First-principles data

Compound  Case  Functional  Remark  Result
Ce-doped monoclinic ZrO2 (P21/c) with 12.5% of cation sites substituted  stress-free, Zr28Ce4O64 SQS supercell, one configuration  HSE06  -  orientationally averaged static dielectric constant, clamped cell 20.8; lowest principal static dielectric constant at constant strain 18.1; middle principal static relative permittivity at fixed strain 21.3; largest principal static dielectric constant at fixed strain 23.1
InGaZnO4 (amorphous, low density, 5.53 g/cm³)  O atom (bonded to 1 In, 1 Ga and 1 Zn; 3.45 Å from the defect) at an O vacancy holding one H (charge +1; as H on metal; the missing O was bonded to 2 In and 1 Ga; nearest metals In at 2.1 Å, In at 2.2 Å, Ga at 2.9 Å, Zn at 3.8 Å and Zn at 4.1 Å)  r2SCAN  such values missed their lab check; a learned potential made the glass  ¹⁷O NMR quadrupolar coupling parameter C_Q 5.47 MHz; quadrupole asymmetry parameter η 0.40
amorphous SiO2 with 4.1 OH per 100 Å² of surface  tetraisopropoxohafnium adsorbed on a full inhibitor layer of (dimethylamino)trimethylsilane (bound by SiMe3(NMe2) + H* → SiC3H9* + C2H7N; 2.8 per nm²), 1.45 nm² supercell  r2SCAN+rVV10  not checked against measurements; one patch of a glass that a learned potential made; the slab has a lower form  energy of molecular adsorption, with negative values meaning bound -0.83 eV
bare Ru(0001) surface  reaction [C4H9S]* + MoO2Cl2 → Cl* + [C4H9S]MoO2Cl* at a full inhibitor layer of butanethiol (bound by BuSH → C4H9S* + ½ H2; 5.7 per nm²), 1.57 nm² supercell  r2SCAN+rVV10  not checked against measurements; from a constrained structure, not a true saddle; the top may be a constrained point on the way into the layer  transition-state energy relative to the separated reactants 1.82 eV
silicon  tin-vacancy complex (Sn_Si–Va_Si), charge 0, spin 1, about D3d symmetry, nucleus: Si with 4 Si at 2.35 to 2.36 Å, 3.89 Å from the atom with the most spin, mean of 12 alike  r2SCAN on HSE06 geometries  the ground state is unsure; the isotropic part lacks core polarization  ²⁹Si isotropic hyperfine coupling constant -4.93 MHz; silicon-29 dipolar hyperfine coupling constant (A∥ − A_iso)/2 -1.42 MHz
an O vacancy near the interface of SiO2 on Si0.75Ge0.25(110) strained to Si  0.9 Å into the amorphous SiO2 from interface 2, at a site bonded to 2 Si  TASK  one site in one model; shallow levels aren't counted  charge state stable throughout the band gap of Si0.75Ge0.25 0.00 e
a free-standing (001) film of 6 cation layers cut from monoclinic (P21/c) HfO2  2×1 cell, bare, doped with 2 N for O and 1 O vacancy per 53 Å² cell, dopants in the middle layers  LDA on r2SCAN+rVV10 geometries  not checked against measurements  energy of solution of nitrogen from NH3, releasing H2O 3.299 eV per N; absolute difference in vacuum-level step between the doped and undoped films 0.12 eV
cleavage of bromine from surface-bound Al(C2H5)2Br, with Al(C2H5)2 and Br both staying adsorbed, on Al3Ti(110) terminated by aluminum  -  rev-vdW-DF2  this method missed its lab check; only an estimate, as no saddle converged; a reactant or product has no intact minimum  Ea,app (from the gas-phase reactant) -1.41 eV
atomic O adsorbed on chlorinated rutile TiO2(110), with 2.6 terminal Cl and 2.6 bridging Cl per nm²  adsorbate loading of 0.87 per nm²  r2SCAN+rVV10  not checked against measurements; depends on the slab's thickness; a bond of the surface opens  adsorption energy, negative when adsorption is favourable -3.02 eV; binding energy relative to ½ O2 (negative = more stable than ½ O2) -0.19 eV